Calculated properties

Formula  Symmetry  Case  Theory  Average volume per atom [A^3/atom]
orthorhombic Ti₂SiGe₃  C222  +2% isotropic strain within the (001) plane  MACE-MPA-0 (machine-learned potential)  16.0
monoclinic Zn₂Cd₂S₃Se  Pm  -  DFT-PBE  23.9